First-principles data

Crystal, Symmetry, Case, measured, Functional, Remark, Result
CsGeI2Br, P4/mmm, -, -, r²SCAN+D3(BJ), -, conduction-band effective mass 0.08 m_0
Au4InSi, C2, -, -, GGA-PBEsol, -, volume 18.2 Å³ per atom
ZrSiC2, R3m, +0.8% uniaxial strain along [0001], -, GGA-PBEsol, -, conduction-band effective mass 0.49 m_0
ordered GaSb0.75P0.25, P-43m, -, -, r²SCAN, -, bulk modulus B 61 GPa
HfVO4, Cmmm, uniaxial [001] strain of +0.75%, -, r²SCAN, -, maximum local spin moment 1.019 Bohr magnetons
GaFe3O6, R3, -, -, SevenNet-0 (machine-learned potential), -, volume 10.5 Å³ per atom
MnFePtPd5, Pmmm, -, -, MACE-MPA-0 (machine-learned potential), -, volume 15.1 Å³ per atom
Sr2PbSnO6, P4/mmm, -, -, GGA-PBEsol, doubtful, electronic DOS in a window of about ±0.2 eV centered on the Fermi energy 0.024 states/eV per atom
Y2Li2MgSn, P-6m2, -, -, revPBE, -, electronic DOS in a window of about ±0.2 eV centered on the Fermi energy 0.948 states/eV per atom
SbCl3, R-3, -, -, PBE+D3(BJ), -, lowest ω_opt(Γ) (< 0 if imaginary) 46.66 cm-1; average ε∞ 3.537; zero-frequency electronic refractive index (directional average) 1.881; birefringence Δn (ne − no) -0.252
WRu4Ir, Amm2, -, -, revTPSS, -, volume 13.8 Å³ per atom
ThFe2, Fd-3m, opposite spins on successive (001) layers, -, GGA-PBEsol, -, calculated E_gap 0.00 eV
CoAgZn2, P4/mmm, "+1% biaxial strain in (001), no Poisson relaxation", -, PW91, -, lowest ω_opt(Γ) (< 0 if imaginary) 91.37 cm-1
AlNbO4, Imm2, -, -, GGA-PBEsol, doubtful, harmonic mean of the directional hole effective masses 1.579 m_0
ordered In0.25Ga0.25Al0.5P, P3m1, -, -, GW (G0W0 from PBE), -, calculated min. direct gap 1.929 eV
ordered Al0.75In0.25, Pm-3m, "+1.5% biaxial strain in (111), no Poisson relaxation", -, GGA-PBE, without LO-TO splitting, highest Γ-point phonon frequency 222 cm-1
Li4AsH, I41/a, -, -, GGA-PBEsol, -, lowest ω_opt(Γ) (< 0 if imaginary) 70.33 cm-1; average ε∞ 7.424; zero-frequency electronic refractive index (directional average) 2.725
SD-Li2PNO2, -, +1% biaxial strain parallel to (010), -, HSE06@PBE, -, calculated min. direct gap 7.351 eV
Cd2SeTe, P3m1, "+1.6% biaxial strain in the (0001) plane, other dimensions held", -, GGA-PBEsol, -, "energy relative to the unstrained structure 4.566 meV atom⁻¹; average in-plane normal stress (+ tensile, − compressive) 1.567 GPa"
HfMoO5, C2, at 8 GPa, -, GGA-PBEsol, -, volume 11.4 Å³ per atom
ordered AgTa0.5Nb0.5O3, R3, "+3.6% biaxial strain in (0001), no Poisson relaxation", -, GGA-PBEsol, -, conduction-band effective mass 0.71 m_0
HfMoTe4, -, sheet, -, LDA, -, electron work function 5.22 eV
RuPt2NiGe4, Pm, "uniaxial [010] strain of -4.5%, laterally clamped", -, GGA-PBEsol, -, mean distance to the closest neighbouring atom 2.416 Å; minimum distance from Ru to its nearest neighbors 2.462 Å; distance from ruthenium to the furthest atom in its first coordination sphere 2.942 Å
TaPdSi4, F222, at 20 GPa, -, CHGNet 0.3.0 (machine-learned potential), doubtful: it relaxed to a cell whose proportions differ from the given one's by over 8%, volume 13.3 Å³ per atom
Mn3InN, Pm-3m, -, -, GGA-PBE, -, volume 11.7 Å³ per atom
Ge5Si2C, P3m1, uniaxial [11-20] strain of -1.5%, -, GGA-PBEsol, -, volume 19.2 Å³ per atom
Zr3Ta3In4, Amm2, -, -, PET-OMat-S (machine-learned potential), -, volume 21.3 Å³ per atom
NbW3S8, P-6m2, -1% uniaxial strain along [0001], -, PBE+D3(BJ), -, calculated E_gap 0.00 eV
InScO3, R3c, -, -, LDA, -, lowest ω_opt(Γ) (< 0 if imaginary) 144.5 cm-1
LiAg2Ga, Fm-3m, on the lattice of LiAg2Al, -, PET-MAD-S 1.6 (machine-learned potential), -, Voigt–Reuss–Hill shear modulus 28.91 GPa; VRH Young's modulus 77.01 GPa; elastic modulus C11 89.96 GPa; elastic modulus C12 69.39 GPa; elastic modulus C44 55.93 GPa; Voigt-Reuss-Hill Poisson ratio ν_VRH 0.332
K2Br3, R-3c, at 8 GPa, -, r²SCAN, -, calculated E_gap 0.00 eV
galena (PbS), Fm-3m, -, band gap 0.41 eV (direct), GGA-PBEsol, -, calculated E_gap 0.20 eV